Calculated properties

## YScPd2 (Fm-3m), (111) surface
r2SCAN+rVV10 results
surface energy γ: 1.53 J/m²

## (110) RuScLiGe surface (F-43m, cubic)
DFT (r2SCAN) results
surface energy γ: 1.02 J/m²

## (001) BiHf2 surface (I4/mmm, tetragonal)
r2SCAN+rVV10 results
surface energy γ: 1.02 J/m²

## La4In (I4/m), (310) surface
r2SCAN+rVV10 results
surface energy γ: 0.97 J/m²

## Pd4Pb5 (R3m), (0001) surface
r2SCAN+rVV10 results
surface energy γ: 0.69 J/m²

## (110) PdSr2As2 surface (Immm, orthorhombic)
DFT (r2SCAN) results
surface energy γ: 0.58 J/m²

## (112) AgPdHf surface (I4mm, tetragonal)
DFT (r2SCAN) results
surface energy γ: 1.80 J/m²

## (001) RhSbF8 surface (C2/m, monoclinic)
r2SCAN+rVV10 results
surface energy γ: 0.16 J/m²

## (010) AcSi2P2N7 surface (Pmn2_1, orthorhombic)
DFT (r2SCAN) results
surface energy γ: 1.91 J/m²

## (201) Li3B8N9 surface (Cm, monoclinic)
r2SCAN+rVV10 results
surface energy γ: 0.64 J/m²

## (331) OsTcZr2 surface (Fm-3m, cubic)
DFT (r2SCAN) results
surface energy γ: 2.73 J/m²

## (10-17) Th2CN surface (R-3m, rhombohedral)
DFT-PBE results
surface energy γ: 1.05 J/m²

## (11-20) Mo5N6 surface (P6_3/mcm, hexagonal)
DFT (r2SCAN) results
surface energy γ: 2.16 J/m²

## (100) rocksalt BaO surface (Fm-3m, cubic)
DFT (r2SCAN) results
surface energy γ: 0.39 J/m²

## Ac2AuSi (Amm2), (001) surface
DFT (r2SCAN) results
surface energy γ: 0.60 J/m²

## K3W2Co4As6 (Immm), (001) surface
DFT (r2SCAN) results
surface energy γ: 0.67 J/m²